Computed values

formula & system & theory & remark & result \\
\hline
hydrogenated amorphous silicon carbide (a-SiC:H, 42 at.% H, Si40C44H60 cell) & reaction Si-C + H2S → Si-SH + H-C of one molecule with one Si-C bond, transition state, typical 1.88 Å bond, attacked Si [4 C], leaving C [2 H, 2 Si, 107°, 108° and 111° to the bond] & r²SCAN+rVV10 & the glass is a bond-switching model & imaginary frequency ω_i of the unstable mode in an otherwise rigid glass 23 cm-1; distance between the attacked Si and the leaving C 2.76 Å; Si–S_mol distance at the attacked Si 2.99 Å; internuclear distance r from the transferred H to the S of the attacking molecule 2.39 Å; distance between the leaving-group carbon and the transferring hydrogen 1.12 Å \\
ZrSiO4 in the amorphous state & reaction Si-O + H2 → Si-H + H-O of one molecule with one Si-O bond, 1.59 Å Si–O bond, the one site taken for a low TS, attacked Si neighbours 4 O, leaving O neighbours 1 Si and 1 Zr, 126° to the bond, TS configuration & r²SCAN+rVV10 & a learned potential made the glass; other bonds change too; the highest of 2 saddles; the attacked bond doesn't fully break & imaginary frequency ω_i of the unstable mode in an otherwise rigid glass 280 cm-1; distance between the attacked Si and the leaving O 1.65 Å; Si···H separation of the attacked centre and the guest molecule's attacking atom 2.60 Å; distance d(H–H) between the molecule's attacking atom and the atom being transferred 1.55 Å; distance between the leaving-group oxygen and the transferring hydrogen 0.99 Å \\
a-SiOCN containing 11 at.% H (Si40O40N18C10H14 cell) & reaction Si-O + HBr → Si-Br + H-O of one molecule with one Si-O bond, at one 1.61 Å bond picked as typical, with the attacked Si bonded to 2 O, 1 N and 1 C, and the leaving O to 2 Si at an angle of 152° to the bond, at the transition state & r²SCAN+rVV10 & the glass is a bond-switching model; the attacked bond doesn't fully break & imaginary frequency ω_i of the unstable mode in an otherwise rigid glass 220 cm-1; distance between the attacked Si and the leaving O 1.77 Å; Si–Br_mol distance at the attacked Si 2.80 Å; internuclear distance r from the transferred H to the Br of the attacking molecule 3.11 Å; distance between the leaving-group oxygen and the transferring hydrogen 0.98 Å \\
hydrogenated a-Si containing 10 atomic percent hydrogen (represented by H12Si108) & reaction Si-H + HCl → Si-Cl + H2 of one molecule with one Si-H bond, at one 1.5 Å bond picked as typical, with the attacked Si bonded to H at 1.50, Si at 2.38, Si at 2.39 and Si at 2.41 Å, and the leaving H to 1 Si, at the transition state & r²SCAN+rVV10 & a learned potential made the glass & imaginary frequency ω_i of the unstable mode in an otherwise rigid glass 118 cm-1; distance between the attacked Si and the leaving H 1.92 Å; Si–Cl_mol distance at the attacked Si 2.69 Å; internuclear distance r from the transferred H to the Cl of the attacking molecule 2.08 Å; interatomic distance from the departing H to the transferring H 0.80 Å \\
Ta3N5 in the amorphous state & reaction Ta-N + CH3OH → Ta-OCH3 + H-N of one molecule with one Ta-N bond, transition state at one 1.98 Å bond chosen for its low TS energy, attacked Ta coordinated by 5 N, leaving N by 3 Ta at 95° and 159° to that bond & r²SCAN+rVV10 & a learned potential made the glass; other bonds change too; the attacked bond doesn't fully break & imaginary frequency ω_i of the unstable mode in an otherwise rigid glass 759 cm-1; distance between the attacked Ta and the leaving N 2.04 Å; Ta–O_mol distance at the attacked Ta 2.69 Å; internuclear distance r from the transferred H to the O of the attacking molecule 1.25 Å; distance between the leaving-group nitrogen and the transferring hydrogen 1.24 Å \\
SiCO glass without hydrogen (carbon content 9 at.%, represented by Si42C10O64) & reaction Si-O + CH3OH → Si-OCH3 + H-O of one molecule with one Si-O bond, at one 1.68 Å bond picked for a low product, with the attacked Si bonded to 3 O and 1 C, and the leaving O to 2 Si at an angle of 125° to the bond, at the transition state & r²SCAN+rVV10 & the glass is a bond-switching model & imaginary frequency ω_i of the unstable mode in an otherwise rigid glass 217 cm-1; distance between the attacked Si and the leaving O 2.18 Å; Si–O_mol distance at the attacked Si 1.82 Å; internuclear distance r from the transferred H to the O of the attacking molecule 1.07 Å; distance between the leaving-group oxygen and the transferring hydrogen 1.39 Å \\
borosilicate glass (Si30B8O72 model, Si:B = 15:4) & reaction Si-O + H2 → Si-H + H-O of one molecule with one Si-O bond, at the saddle point for breaking a typical 1.63 Å bond between the Si under attack (4 O neighbors) and the leaving O (2 Si neighbors, bond angle 126°) & r²SCAN+rVV10 & the glass is a bond-switching model & imaginary frequency ω_i of the unstable mode in an otherwise rigid glass 971 cm-1; distance between the attacked Si and the leaving O 1.85 Å; Si···H separation of the attacked centre and the guest molecule's attacking atom 1.66 Å; distance d(H–H) between the molecule's attacking atom and the atom being transferred 1.17 Å; distance between the leaving-group oxygen and the transferring hydrogen 1.10 Å \\
La2Si2O7 in the amorphous state & reaction Si-O + H2 → Si-H + H-O of one molecule with one Si-O bond, at the transition state, for one typical 1.61 Å Si–O bond, with the attacked Si bonded to 4 O and the leaving O to 1 Si and 2 La at 95° and 139° to the bond & r²SCAN+rVV10 & a learned potential made the glass; other bonds change too; the attacked bond doesn't fully break & imaginary frequency ω_i of the unstable mode in an otherwise rigid glass 267 cm-1; distance between the attacked Si and the leaving O 1.69 Å; Si···H separation of the attacked centre and the guest molecule's attacking atom 1.99 Å; distance d(H–H) between the molecule's attacking atom and the atom being transferred 1.46 Å; distance between the leaving-group oxygen and the transferring hydrogen 1.02 Å \\
GeSe in the amorphous state & reaction Ge-Ge + CH3OH → Ge-OCH3 + H-Ge of one molecule with one Ge-Ge bond, activated complex, typical 2.47 Å Ge–Ge bond, attacked Ge bonded to 2 Se and 2 Ge, the Ge that leaves bonded to 2 Se and 2 Ge at 91°, 102° and 151° to the bond & r²SCAN+rVV10 & a learned potential made the glass & imaginary frequency ω_i of the unstable mode in an otherwise rigid glass 692 cm-1; separation between the attacked Ge and the departing Ge 3.42 Å; Ge–O_mol distance at the attacked Ge 1.90 Å; internuclear distance r from the transferred H to the O of the attacking molecule 1.35 Å; distance between the leaving-group germanium and the transferring hydrogen 1.64 Å \\
TiO2 in the amorphous state & reaction Ti-O + CH3OH → Ti-OCH3 + H-O of one molecule with one Ti-O bond, at the top of the barrier, for one 2.08 Å bond picked for a low TS, first shell of attacked Ti: 5 O, of leaving O: 2 Ti, angle at that O: 143° & r²SCAN+rVV10 & a learned potential made the glass; other bonds change too; the attacked bond doesn't fully break & imaginary frequency ω_i of the unstable mode in an otherwise rigid glass 432 cm-1; distance between the attacked Ti and the leaving O 2.38 Å; Ti–O_mol distance at the attacked Ti 2.22 Å; internuclear distance r from the transferred H to the O of the attacking molecule 1.18 Å; distance between the leaving-group oxygen and the transferring hydrogen 1.22 Å \\
Si2N2O in the amorphous state & reaction Si-N + H2S → Si-SH + H-N of one molecule with one Si-N bond, at one 1.87 Å bond picked for a low transition state and for a low product, with the attacked Si bonded to 1 O and 3 N, and the leaving N to 3 Si at angles of 89° and 153° to the bond, at the transition state & r²SCAN+rVV10 & a learned potential made the glass; a higher saddle may lie on the way & imaginary frequency ω_i of the unstable mode in an otherwise rigid glass 923 cm-1; distance between the attacked Si and the leaving N 2.83 Å; Si–S_mol distance at the attacked Si 2.25 Å; internuclear distance r from the transferred H to the S of the attacking molecule 1.57 Å; distance between the leaving-group nitrogen and the transferring hydrogen 1.63 Å \\
SrTiO3 in the amorphous state & reaction Sr-O + NH3 → Sr-NH2 + H-O of one molecule with one Sr-O bond, at one 2.5 Å bond picked as typical, with the attacked Sr bonded to 8 O, and the leaving O to 1 Ti and 4 Sr at angles of 87°, 95°, 104° and 105° to the bond, at the transition state & r²SCAN+rVV10 & a learned potential made the glass; other bonds change too; the attacked bond doesn't fully break & imaginary frequency ω_i of the unstable mode in an otherwise rigid glass 833 cm-1; distance between the attacked Sr and the leaving O 2.63 Å; Sr–N_mol distance at the attacked Sr 3.20 Å; internuclear distance r from the transferred H to the N of the attacking molecule 1.42 Å; distance between the leaving-group oxygen and the transferring hydrogen 1.17 Å \\
GeO2 in the amorphous state & reaction Ge-O + NH3 → Ge-NH2 + H-O of one molecule with one Ge-O bond, at the saddle point for breaking a typical 1.77 Å bond between the Ge under attack (4 O neighbors) and the leaving O (2 Ge neighbors, bond angle 113°) & r²SCAN+rVV10 & a learned potential made the glass; other bonds change too; the attacked bond doesn't fully break & imaginary frequency ω_i of the unstable mode in an otherwise rigid glass 146 cm-1; distance between the attacked Ge and the leaving O 1.86 Å; Ge–N_mol distance at the attacked Ge 2.79 Å; internuclear distance r from the transferred H to the N of the attacking molecule 1.82 Å; distance between the leaving-group oxygen and the transferring hydrogen 1.03 Å \\
Nb2O5 in the amorphous state & reaction Nb-O + CH3OH → Nb-OCH3 + H-O of one molecule with one Nb-O bond, transition-state structure at one low-product-energy Nb–O bond of 1.8 Å, attacked Nb with 5 O neighbours, leaving O with 2 Nb neighbours, bond angle 142° to it at the leaving O & r²SCAN+rVV10 & a learned potential made the glass; other bonds change too; the attacked bond doesn't fully break & imaginary frequency ω_i of the unstable mode in an otherwise rigid glass 1154 cm-1; distance between the attacked Nb and the leaving O 2.01 Å; Nb–O_mol distance at the attacked Nb 2.24 Å; internuclear distance r from the transferred H to the O of the attacking molecule 1.23 Å; distance between the leaving-group oxygen and the transferring hydrogen 1.23 Å \\
GeS2 in the amorphous state & reaction Ge-S + H2 → Ge-H + H-S of one molecule with one Ge-S bond, transition-state structure at one low-product-energy Ge–S bond of 2.14 Å, attacked Ge with 3 S neighbours, leaving S with 2 Ge neighbours, bond angle 104° to it at the leaving S & r²SCAN+rVV10 & a learned potential made the glass; the attacked bond doesn't fully break & imaginary frequency ω_i of the unstable mode in an otherwise rigid glass 1276 cm-1; distance between the attacked Ge and the leaving S 2.28 Å; Ge···H separation of the attacked centre and the guest molecule's attacking atom 1.70 Å; distance d(H–H) between the molecule's attacking atom and the atom being transferred 1.04 Å; distance between the leaving-group sulfur and the transferring hydrogen 1.80 Å \\
ZnSnO3 in the amorphous state & reaction Sn-O + H2O → Sn-OH + H-O of one molecule with one Sn-O bond, at one 2.29 Å bond picked for a low product, with the attacked Sn bonded to 6 O, and the leaving O to 2 Zn and 2 Sn at angles of 97°, 102° and 133° to the bond, at the transition state & r²SCAN+rVV10 & a learned potential made the glass; other bonds change too; the attacked bond doesn't fully break & imaginary frequency ω_i of the unstable mode in an otherwise rigid glass 683 cm-1; distance between the attacked Sn and the leaving O 2.29 Å; Sn–O_mol distance at the attacked Sn 2.27 Å; internuclear distance r from the transferred H to the O of the attacking molecule 1.23 Å; distance between the leaving-group oxygen and the transferring hydrogen 1.18 Å \\
densified amorphous SiO2 & reaction Si-O + NH3 → Si-NH2 + H-O of one molecule with one Si-O bond, at one 1.62 Å bond picked as typical, with the attacked Si bonded to 4 O, and the leaving O to 2 Si at an angle of 137° to the bond, at the transition state & r²SCAN+rVV10 & the glass is a bond-switching model; the attacked bond doesn't fully break & imaginary frequency ω_i of the unstable mode in an otherwise rigid glass 378 cm-1; distance between the attacked Si and the leaving O 2.39 Å; Si–N_mol distance at the attacked Si 1.79 Å; internuclear distance r from the transferred H to the N of the attacking molecule 1.29 Å; distance between the leaving-group oxygen and the transferring hydrogen 1.15 Å \\
silicon-rich amorphous SiN:H network in which H makes up 13% of the atoms (Si52N56H16 cell) & reaction Si-Si + NH3 → Si-NH2 + H-Si of one molecule with one Si-Si bond, at one 2.36 Å bond picked as typical, with the attacked Si bonded to 1 H, 2 N and 1 Si, and the leaving Si to 3 N and 1 Si at angles of 104°, 107° and 116° to the bond, at the transition state & r²SCAN+rVV10 & the glass is a bond-switching model & imaginary frequency ω_i of the unstable mode in an otherwise rigid glass 1008 cm-1; separation between the attacked Si and the departing Si 3.25 Å; Si–N_mol distance at the attacked Si 1.72 Å; internuclear distance r from the transferred H to the N of the attacking molecule 1.22 Å; distance between the leaving-group silicon and the transferring hydrogen 1.96 Å \\
Zr2Al2O7 in the amorphous state & reaction Zr-O + NH3 → Zr-NH2 + H-O of one molecule with one Zr-O bond, one representative 2.02 Å bond, the attacked zirconium having 7 O neighbours and the leaving O having 1 Al and 2 Zr neighbours at 106° and 121° from the bond, at the transition state & r²SCAN+rVV10 & a learned potential made the glass; other bonds change too; the attacked bond doesn't fully break & imaginary frequency ω_i of the unstable mode in an otherwise rigid glass 1067 cm-1; distance between the attacked Zr and the leaving O 2.15 Å; Zr–N_mol distance at the attacked Zr 2.78 Å; internuclear distance r from the transferred H to the N of the attacking molecule 1.32 Å; distance between the leaving-group oxygen and the transferring hydrogen 1.19 Å \\
non-crystalline SiOₓ of composition x = 1.5 (Si44O66 cell) & reaction Si-O + NH3 → Si-NH2 + H-O of one molecule with one Si-O bond, at one 1.62 Å bond picked as typical, with the attacked Si bonded to 3 O and 1 Si, and the leaving O to 2 Si at an angle of 150° to the bond, at the transition state & r²SCAN+rVV10 & the glass is a bond-switching model & imaginary frequency ω_i of the unstable mode in an otherwise rigid glass 257 cm-1; distance between the attacked Si and the leaving O 2.29 Å; Si–N_mol distance at the attacked Si 1.80 Å; internuclear distance r from the transferred H to the N of the attacking molecule 1.48 Å; distance between the leaving-group oxygen and the transferring hydrogen 1.08 Å \\